Computed values

compound & case & functional & r(C···H) of the scissile bond in the transition structure [Å] & length of the forming H-O bond in the transition state [Å] & magnitude of the imaginary frequency at the transition state in the rigid-slab approximation [1/cm] & q$_{Bader}$(ads) at the TS [e] & zero-point energy contribution to the forward activation barrier [eV] \\
\hline
reaction Ru(acac)* + O* → Ru(CH3C(O)CHC(CH2)O)* + OH* on Ru(10-15) & acac: acetylacetonate & rev-vdW-DF2 & 1.37 & 1.35 & 1482 & -1.47 & -0.16 \\
cyclo[C(CH$_2$CH$_2$)CHCHCHCH](ads) + O(ads) → cyclo[C(CHCH$_2$)CHCHCHCH](ads) + OH(ads) on Mo(110) & - & rev-vdW-DF2 & 1.62 & 1.22 & 1304 & -2.29 & -0.20 \\
reaction CH$_3$C(O)O* + O* → CH$_2$C(O)O* + OH* on the Rh(211) surface & - & rev-vdW-DF2 & 1.39 & 1.33 & 1579 & -1.27 & -0.17 \\